[r2SCAN] In3Ti2N5 (space group P1): formation enthalpy = -0.79 eV per atom
[r2SCAN] Al2W3N6 (space group P63/mcm): magnetization M = 0.00 μ_B/atom
[r2SCAN] Hf5Fe2Cu (space group R-3m) (remark: the magnetic order is undecided): magnetization M = 0.29 μ_B/atom
[PBEsol] CrMn2SiC (space group Cmcm): bulk modulus = 247 GPa
[r2SCAN] AlOsO4 (space group P-421m): max. atomic moment = 1.20 μB, net magnetization = 0.00 T, E(lowest non-FM order) − E(FM) = -233 meV per magnetic atom
[r2SCAN+rVV10] Mo3Bi (space group P-3m1): volume per atom = 20.2 Å³/atom
[r2SCAN+rVV10] KInSe2 (space group C2/c): elastic shear modulus = 8 GPa, Young's modulus (Y) = 23 GPa
[G0W0@HSE06 with spin-orbit coupling] CaAgBi (space group Pnma), start: HSE06: G₀W₀ margin of the topological class = 0.50 eV, E_inv (G0W0, negative for inverted bands) = -0.50 eV, lasting inversion energy from one-shot GW = -0.50 eV
[r2SCAN] BaNi2O2 (space group I41/amd): max. atomic moment = 0.88 μB, net magnetization = 0.29 T, E(lowest non-FM order) − E(FM) = 28 meV per magnetic atom
[rev-vdW-DF2] MnTi2Se6 (space group P-31m): theoretical density = 5.42 g/cm³, signed distance to the hull of all other phases (positive above) = 18 meV per atom, D(E_F) = 0.29 per eV per atom
[r2SCAN] AuInSe2 (space group P42/m): elastic shear modulus = 5 GPa, Young's modulus (Y) = 14 GPa
[HSE06] SrYAlTiO6 (space group P21): calculated bandgap energy = 4.89 eV